Computed values

Within r²SCAN, CsMgH3 [R-3m] is found to have a computed Kane energy of the transition across the least direct gap of 0.00 eV. Within GGA-PBEsol, Hg5Pb(021) surface [Pmmn] is found to have a surface energy of 0.35 J/m2. Within r²SCAN, Fe2Ni3(110) surface [C2/m] is found to have a work function of 4.03 eV. Sc3As2Te [I4/mmm] was studied in r²SCAN, where its density equals 5.15 g/cm³, its energy above competing phases equals 89 meV/atom, its cohesive energy equals 4.84 eV/atom and its states at Fermi level equals 0.32 per eV per atom. beta-Sr2GeN2 was studied in r²SCAN, where its density equals 4.87 g/cm³, its energy above competing phases equals 7 meV/atom, its cohesive energy equals 4.21 eV/atom and its states at Fermi level equals 0.05 per eV per atom. Experiment gives MnGa2S4 (α, C2/c) a density of 3.6 g/cm³ (X-ray density). Within r²SCAN, MnGa2S4 (manganese gallium sulfide) [I-4] is found to have a density of 3.50 g/cm³, an energy above competing phases of -17 meV/atom and a cohesive energy of 3.87 eV/atom. Within r²SCAN, AgCuCdSiSe4 [Pc] is found to have a shear modulus of 19 GPa and a Young's modulus of 52 GPa. Within r²SCAN, Fe2Si (diiron silicide) [P-3m1] is found to have a shear modulus of 149 GPa and a Young's modulus of 371 GPa.